With r2SCAN+rVV10//rev-vdW-DF2, we obtain for the reaction Cu(hfac)(vtms)* → Cu(hfac)* + vtms* on Al-terminated θ-CuAl2(001) precovered with 5.5 C2H5 per nm² (1.83 nm² cell, hfac: hexafluoroacetylacetonate, vtms: vinyltrimethylsilane, SiC5H12) (remark: the same calculation in rev-vdW-DF2 missed its lab check on clean surfaces' barriers; the surface itself rearranges; no saddle was found on the path; it binds differently on the clean surface; the clean surface's value is doubtful) a difference in the proposed energy profile's maximum, precovered minus clean surface, with the gas phase as energy zero of 2.85 eV.
With optB88-vdW//rev-vdW-DF2, we obtain for the reaction Co(tmeda)Cl2* → Co(tmeda)Cl* + Cl* on Co/Si-terminated CoSi(100) precovered with 2.6 N(CH3)2 per nm² (1.56 nm² cell, tmeda: tetramethylethylenediamine) (remark: the same calculation in rev-vdW-DF2 missed its lab check on clean surfaces' barriers; no saddle was found on the path) a difference in the proposed energy profile's maximum, precovered minus clean surface, with the gas phase as energy zero of 1.38 eV.
With optB88-vdW//rev-vdW-DF2, we obtain for dissociation of adsorbed H2 into 2 adsorbed H on Ru(0001) precovered with 3.1 N,N'-dimethylacetamidinate per nm² (1.59 nm² cell, Me-amd: N,N'-dimethylacetamidinate) (remark: the same calculation in rev-vdW-DF2 missed its lab check on clean surfaces' barriers; no saddle was found on the path; the clean surface's cell may differ in width) a difference in the proposed energy profile's maximum, precovered minus clean surface, with the gas phase as energy zero of 0.17 eV.
With r2SCAN+rVV10//rev-vdW-DF2, we obtain for Ta(CH3)3Cl2* → Ta(CH3)3Cl* + Cl* on Si-terminated TaSi2(10-12) with 7.9 Cl nm⁻² preadsorbed (surface cell area 1.53 nm²) (remark: the same calculation in rev-vdW-DF2 missed its lab check on clean surfaces' barriers; the layer has a lower arrangement that the search missed; the surface itself rearranges; counts from the reactant's rearranged layer; the top may be too high, as its layer is in a higher form than the reactant's; may include a further rebuilding of the surface; no saddle was found on the path; it binds differently on the clean surface) a difference in the proposed energy profile's maximum, precovered minus clean surface, with the gas phase as energy zero of 1.85 eV.
Calculations on the reaction SiH4* → SiH3* + H* on Si-terminated MnP-type RhSi(011) (axes b < a < c) precovered with 4.4 PF3 per nm² (1.58 nm² cell) with RPBE//rev-vdW-DF2 (remark: no saddle was found on the path; it binds differently on the clean surface) yield a difference in the proposed energy profile's maximum, precovered minus clean surface, with the gas phase as energy zero of 0.45 eV.
With RPBE//rev-vdW-DF2, we obtain for the reaction AlH3(N(CH3)3)* → AlH3* + N(CH3)3* on Al/Ir-terminated IrAl(110) precovered with 9.8 F per nm² (1.02 nm² cell) (remark: the layer has a lower arrangement that the search missed; the surface itself rearranges; counts from the reactant's rearranged layer; the search may have missed a lower arrangement of the layer; may include a further rebuilding of the surface; no saddle was found on the path; the clean surface's value is doubtful) a difference in the proposed energy profile's maximum, precovered minus clean surface, with the gas phase as energy zero of -1.29 eV.